amorphous InGaZnO4 (cooled at 270 K/ps), O atom (bonded to 2 Ga and 1 Zn at 1.84 to 1.96 Å), defect-free, quenched sample 2 by HSE06 on r²SCAN geometries (remark: such values missed their lab check; a learned potential made the glass) => C_Q(¹⁷O) 4.95 MHz